Simulation summary

We ran DFT-PBE on SnSi (Pmma) and found that its K_0 is 54 GPa.
When B₄CoLu (Pbam, No. 55) is calculated with DFT-PBE, the cell volume per atom is 9.1 Å³ per atom.
We ran DFT-PBE on B₂La (P6/mmm, No. 191) (biaxial ε_∥ = +1.5%, (112̄0) plane) and found that its cell volume per atom is 14.0 Å³ per atom.
When CuFe₆Pt (P4/mmm, No. 123) (cell parameters taken from Fe₆PtAu) is calculated with DFT-PBEsol, the DOS within ~0.2 eV of E_F is 1.072 states/eV per atom, the spin polarization ratio near the Fermi energy is -63.41 % and the largest single-site spin moment (m_max) is 2.740 μ_B.
When NbW2MoS8 (Pmm2) is calculated with PBE+D3(BJ), the largest S–ligand distance in the first coordination shell is 2.451 angstrom.
When C₆GeSi₅ (P3m1, No. 156) (biaxial ε_∥ = -3%, (0001) plane) is calculated with GFN1-xTB (tight binding), the E_strain is 32.33 meV per atom and the direction-averaged in-plane stress σ_ip (positive for tension) is -15.75 GPa.
When ordered Ca₀.₅Ba₀.₅H₂ (P6̄m2, No. 187) is calculated with PET-MAD-S 1.6 (machine-learned potential), the cell volume per atom is 14.4 Å³ per atom.
When Pb2ZrTiO6 (P4mm) is calculated with B3LYP, the calculated band gap is 4.01 eV.